Simulation summary

Formula & Symmetry & Method & Remark & Result \\
\hline
RhNi$_{6}$V$_{2}$ & C2/m & r2SCAN meta-GGA & - & magnetic moment 0.0 μB/atom \\
ThRb$_{2}$O$_{3}$ & C2/m & r2SCAN meta-GGA & - & volume 20 Å³/atom \\
GaPt$_{2}$Y & P6$_{3}$/mmc & r2SCAN meta-GGA & metallic, and in good metals electrons carry most of the heat & bulk over shear modulus 3.00; longitudinal sound speed 4.08 km/s; transverse sound speed 1.96 km/s; mean sound speed 2.21 km/s; Debye temperature 248 K; minimum lattice thermal conductivity 0.63 W/(m K) \\
Zn$_{3}$Au$_{6}$Sr & P2$_{1}$/c & r2SCAN meta-GGA & - & electrons per atom (filled shells, Au 5d) 9.8; band centre from the Fermi level (filled shells, Au 5d) -4.66 eV; electrons per atom (filled shells, Zn 3d) 10; band centre from the Fermi level (filled shells, Zn 3d) -7.68 eV \\
K3GdSi2O7 & P63/mcm & r2SCAN meta-GGA & - & elastic constant (C11) 152 GPa; elastic constant (C12) 66.4 GPa; elastic constant (C13) 57.1 GPa; elastic constant (C33) 167 GPa; elastic constant (C44) 45.2 GPa \\
Ca10(AsO4)6S & P-3 & r2SCAN meta-GGA & - & field gradient Vzz (As) -2.33 ×10²¹ V/m²; field gradient's asymmetry (As) 0.42; quadrupole coupling size (As) 17.6 MHz; highest NQR line (As) 9.03 MHz; field gradient Vzz (S) 3.20 ×10²¹ V/m²; field gradient's asymmetry (S) 0.00 \\
Pt$_{8}$Co$_{2}$Fe & C2/m & r2SCAN meta-GGA & - & electrons per atom (filled shells, Fe 3d) 6.4; band centre from the Fermi level (filled shells, Fe 3d) -3.90 eV; electrons per atom (filled shells, Co 3d) 7.6; band centre from the Fermi level (filled shells, Co 3d) -2.81 eV; electrons per atom (filled shells, Pt 5d) 9.0; band centre from the Fermi level (filled shells, Pt 5d) -3.59 eV \\
AlFeMgO$_{4}$ & P4$_{1}$22 & r2SCAN+U & - & energy above hull 16 meV/atom; density 4.10 g/cm³ \\
SnMgLa & P6$_{3}$/mmc & r2SCAN meta-GGA & - & electrons per atom (filled shells, La 5d) 2.5; band centre from the Fermi level (filled shells, La 5d) -1.87 eV; electrons per atom (filled shells, La 4f) 0.1; band centre from the Fermi level (filled shells, La 4f) -1.47 eV; electrons per atom (filled shells, Sn 5s) 1.5; band centre from the Fermi level (filled shells, Sn 5s) -7.69 eV \\
Au$_{2}$Pt$_{3}$Ba & P6/mmm & r2SCAN meta-GGA & - & states at the Fermi level 0.61 per eV per atom \\
C15 Ir$_{2}$Eu & - & r2SCAN meta-GGA & - & nearest neighbours (Ir–Ir) 2.69 Å; nearest neighbours (Eu–Ir) 3.16 Å \\
Cr$_{2}$C & P-31m & r2SCAN meta-GGA & - & magnetic moment 0.0 μB/atom \\
C$_{21}$H$_{14}$N$_{2}$OS & P-1 & HSE06 hybrid DFT & - & theoretical band gap 3.6 eV \\
Np$_{2}$BiRb$_{3}$Se$_{6}$ & C2/m & r2SCAN+rVV10 & - & magnetisation 0.24 T \\
V2Mn3 & I4/mmm & r2SCAN meta-GGA & metallic, and in good metals electrons carry most of the heat & bulk over shear modulus 1.21; longitudinal sound speed 5.62 km/s; transverse sound speed 3.52 km/s; mean sound speed 3.88 km/s; Debye temperature 482 K; minimum lattice thermal conductivity 1.2 W/(m K) \\
CaMg2Zn2In2 & R-3m & r2SCAN meta-GGA & - & states at the Fermi level per eV per atom of its element (Ca 3d) 0.46; states at the Fermi level per eV per atom of its element (Zn 3d) 0.007; states at the Fermi level per eV per atom of its element (In 5s) 0.013; states at the Fermi level per eV per atom of its element (In 5p) 0.43 \\
MnNbP$_{2}$O$_{8}$ & P2$_{1}$/m & r2SCAN+U & - & nearest neighbours (P–O) 1.49 Å; nearest neighbours (Nb–O) 2.02 Å; nearest neighbours (Mn–O) 2.03 Å \\
AlZn$_{5}$Ti$_{2}$ & Pbam & r2SCAN meta-GGA & - & mean interband ε2 from 800 to 2500 nm 26 \\
CrNa$_{2}$Cl$_{6}$ & P2$_{1}$/c & r2SCAN+U shifted to the HSE06 gap & - & theoretical onset above band gap 0.00 eV; onset of direct absorption at 10 per μm 1.33 eV; direct absorption at 589 nm 8.7 per μm; efficiency of an ideal solar cell 0.5 μm thick by direct absorption 30.7 % \\
Am$_{2}$CoBaS$_{5}$ & I4/mcm & r2SCAN meta-GGA & - & magnetic moment 1.0 μB/atom \\
Rh$_{4}$Pd$_{3}$SrO$_{12}$ & Im-3 & r2SCAN meta-GGA & metallic, and in good metals electrons carry most of the heat & bulk over shear modulus 2.84; longitudinal sound speed 6.60 km/s; transverse sound speed 3.23 km/s; mean sound speed 3.63 km/s; Debye temperature 489 K; minimum lattice thermal conductivity 1.5 W/(m K) \\
Y$_{4}$CTe$_{2}$Se & P2/m & r2SCAN meta-GGA & - & electrons per atom (filled shells, Y 4d) 2.0; electrons per atom (filled shells, C 2p) 3.4; band centre from the Fermi level (filled shells, C 2p) -2.29 eV; electrons per atom (filled shells, Te 5s) 1.6; band centre from the Fermi level (filled shells, Te 5s) -12.07 eV; electrons per atom (filled shells, Te 5p) 4.6 \\
Pd$_{2}$LaSr$_{2}$ & P4/mbm & r2SCAN meta-GGA & - & formation energy -0.5 eV/atom \\
Pt$_{8}$La$_{3}$Ca & R3m & r2SCAN meta-GGA & - & permittivity at 633 nm (ε1) -4.2; permittivity at 633 nm (ε2) 22 \\